Simulation summary

When a Br atom occupying a Te lattice site in trigonal palladium ditelluride (PdTe2) in P-3m1, #164 (on 1 of 18 sublattice sites) is calculated with r²SCAN, the lattice parameter a is 4.060 Å, the unit-cell parameter c is 5.274 Å, the ⟨dNN⟩ (dopant site, 3-fold coordination) is 2.779 Å and the lattice volume change on a per-atom basis is 0.602 %.